Calculated properties

Crystal  Space group  System  Theory  Remark  Electron effective mass m* [m0]
Li₃PSe₄  Pmn2₁, #31  biaxial ε∥ = -1.6%, (010) plane  r²SCAN  doubtful  0.68
CH₃F  P2₁/c, #14  -  HISS+SOC  -  1.02
SiCl₂F₃I  Cmce, #64  under 0.5 GPa pressure  HSE06+D3  doubtful: it relaxed to a cell whose proportions differ from the given one's by over 8%  1.42
CsScSe₂  C2/c, #15  -  SOGGA  -  1.43